Simulation summary

Q: What does DFT (r2SCAN) give for Li3OsH7 (space group Cm)?
A: The nearest neighbours (Os–H) is 1.65 Å and the nearest neighbours (Li–H) is 1.84 Å.